| Formula | System | Method | Remark | Result |
|---|---|---|---|---|
| non-crystalline TiO<sub>2</sub> with 4.1 surface OH groups per square nanometer | reaction O-[C3H9Si]* + MoO2Cl2 → O-MoOCl2(O[C3H9Si])* at a full inhibitor layer of (dimethylamino)trimethylsilane (bound by SiMe3(NMe2) + H* → SiC3H9* + C2H7N; 3.4 per nm²), 1.46 nm² periodic slab, gas held at 10 Pa | transition-state theory on HSE06-D3(BJ)//r²SCAN+rVV10 | not checked against measurements; one patch of a glass that a learned potential made; with estimated vibrations | Arrhenius activation energy at 400 °C, relative to the adsorbed state 1.32 eV; log10[k(400 °C)/s⁻¹] for the adsorbed precursor state reacting 1.8; lg(k<sub>rev</sub>/s⁻¹), T = 400 °C 2.5; log10 of the site-normalised forward rate (s⁻¹) at 400 °C, reverse step neglected -7.0 |
| bare W(110) | reaction Hf(NMe2)4 → C8H23HfN4* + H* (by C-H scission; Hf(NMe2)4 = tetrakis(dimethylamido)hafnium) at a full inhibitor layer of 3-hexyne (bound by hexyne → C6H9* + ½ H2; 3.4 per nm²), less one molecule per cell,, 1.48 nm² cell, gas at 10 Pa | transition-state theory on rev-vdW-DF2//r²SCAN+rVV10 | not checked against measurements; with estimated vibrations | Arrhenius activation energy at 250 °C, relative to the adsorbed state 0.60 eV; log10[k(250 °C)/s⁻¹] for the adsorbed precursor state reacting 2.7; lg(k<sub>rev</sub>/s⁻¹), T = 250 °C 7.0; log10 of the reaction probability per surface collision at 250 °C -10.5 |
| bare TiN(100) surface | reaction [C4H9S]* + Ru(dmbd)(CO)3 → [C4H9S]Ru(dmbd)(CO)2* + CO (Ru(dmbd)(CO)3 = tricarbonyl(2,3-dimethylbutadiene)ruthenium) at a full inhibitor layer of butanethiol (bound by BuSH → C4H9S* + ½ H2; 5.6 per nm²), less one molecule per cell,, 1.78 nm² periodic slab, gas held at 10 Pa | transition-state theory on optB88-vdW//r²SCAN+rVV10 | not checked against measurements; from a constrained structure, not a true saddle; its electronic state is in doubt; the reference layer relaxed to a lower form; with estimated vibrations | Arrhenius activation energy at 250 °C, relative to the adsorbed state 2.70 eV; log10[k(250 °C)/s⁻¹] for the adsorbed precursor state reacting -14.9 |
| non-crystalline SiO<sub>2</sub> with 4.1 surface OH groups per square nanometer | reaction C2H5O* + H2O → EtOH + OH* at a full inhibitor layer of ethanol (bound by EtOH + OH* → C2H5O* + H2O; 3.4 per nm²), 1.45 nm² periodic slab, gas held at 10 Pa | transition-state theory on ωB97M-V//r²SCAN+rVV10 | r2SCAN+rVV10 missed its lab check on layers' densities and losses; a lower path may exist; one patch of a glass that a learned potential made; the slab has a lower form | Arrhenius activation energy at 250 °C, relative to the adsorbed state 1.53 eV; log10[k(250 °C)/s⁻¹] for the adsorbed precursor state reacting -1.9; lg(k<sub>rev</sub>/s⁻¹), T = 250 °C -1.7; log10 of the reaction probability per surface collision at 250 °C -14.2 |